Computed values

Nb3VCo2Ni2Sn4 [Cmm2], interstitial H by DFT-r2SCAN (remark: in a cell of 12 atoms) => binding energy of a single interstitial H atom -0.53 eV, V(host + one H atom) − V(host) 3.8 Å³
zinc molybdate [Cmcm] by DFT-r2SCAN => modulus of rigidity 38 GPa, Young's modulus E 96 GPa
Bi7Cu8Au(P2Se6)8 [C2] by HSE06+D3 => cell volume per atom 23.2 Å³ per atom
Zr2GeN [P63/mmc], face: (0 0 1), rich: N by DFT-r2SCAN => surface formation energy of the most stable termination of the (001) facet at the upper limit of the nitrogen chemical potential 1.65 J/m2, work function Φ of the lowest-energy (001) surface termination at the N-rich limit 5.21 eV